Relaxed structures from a DFT study of the aqueous cleavage of the Si-Ge bond of SiH3-GeH3 (a cluster model of SiGe) by HF with H3O⁺; 3 further explicit waters, its parts already together

They can include metastable forms and fragments. Learned potentials proposed many of the starting structures.

The reactants' complex (1 F, 1 Ge, 16 H, 4 O and 1 Si atoms, charge +1, singlet), relaxed in B3LYP-D4 in a continuum of water:
23
pbc="F F F"
Si -2.158 -0.355 -0.498
Ge -1.737 -2.231 0.923
F 1.044 2.655 -1.495
O 1.905 0.566 -2.196
O 0.119 2.6 0.877
O 0.858 0.494 1.877
O 1.787 -1.12 -0.098
H -3.117 -0.728 -1.571
H -2.737 0.768 0.284
H -0.899 0.11 -1.13
H -0.704 -3.176 0.273
H -3.029 -3.031 1.185
H -1.172 -1.776 2.286
H 0.419 1.632 1.328
H 1.849 -0.094 -1.451
H 1.371 0.201 -2.921
H 1.422 1.699 -1.82
H -0.853 2.645 0.844
H 0.457 2.631 -0.075
H 0.132 0.024 2.323
H 1.189 -0.125 1.172
H 2.655 -1.504 0.114
H 1.198 -1.882 -0.231

The products' complex (1 F, 1 Ge, 16 H, 4 O and 1 Si atoms, charge +1, singlet), relaxed in B3LYP-D4 in a continuum of water:
23
pbc="F F F"
Si -0.354 0.072 -2.295
Ge 2.837 0.926 0.384
F 0.962 0.711 -3.049
O -0.861 1.774 1.752
O -1.46 -0.702 1.418
O -2.471 -0.958 -0.967
O 0.737 -2.027 1.334
H 0.186 -1.03 -1.48
H -0.909 1.188 -1.509
H -1.227 -0.374 -3.398
H 2.876 -0.412 -0.373
H 2.721 0.659 1.895
H 4.118 1.726 0.092
H -0.573 -1.222 1.397
H -0.081 1.991 1.213
H 1.36 -1.73 2.019
H 1.615 1.736 -0.086
H -1.236 0.292 1.535
H -1.899 -0.815 0.51
H -2.671 -1.878 -1.209
H -3.298 -0.469 -1.115
H 1.186 -1.834 0.493
H -1.557 2.375 1.439

An intermediate (1 F, 1 Ge, 16 H, 4 O and 1 Si atoms, charge +1, singlet), relaxed in B3LYP-D4 in a continuum of water:
23
pbc="F F F"
Si -1.002 -0.324 -1.688
Ge -1.659 2.102 -1.523
F -0.414 -2.111 -1.653
O -0.371 -1.028 2.199
O 2.412 -0.102 0.375
O 0.571 1.3 1.542
O 1.032 -2.253 0.45
H -1.66 -0.594 -0.381
H 0.431 0.067 -1.765
H -1.743 -0.605 -2.942
H -3.165 2.495 -1.332
H -1.191 3.111 -2.628
H -1.019 2.76 -0.235
H 1.946 -1.024 0.358
H 0.495 -2.335 -0.398
H -1.32 -1.11 1.986
H -0.09 -0.067 1.999
H 2.549 0.18 -0.55
H 1.747 0.545 0.801
H 0.844 1.89 2.265
H 0.011 1.839 0.944
H 1.443 -3.113 0.637
H 0.153 -1.624 1.537
